DFT results

Crystal; Space group; Case; Theory; Remark; a_iso(¹¹⁹Sn) [MHz]; Anisotropic ¹¹⁹Sn hyperfine coupling constant b (A∥ = a + 2b) [MHz]
rutile SnO2; P4_2/mnm; mercury dopant on a tin site, charge +1, spin 1/2, about C2h symmetry, nucleus: Sn with 6 O at 2.05 to 2.11 Å, 3.65 Å from the atom with the most spin, mean of 4 alike; PBEsol on HSE06 geometries; the isotropic part lacks core polarization; 7.37; -0.81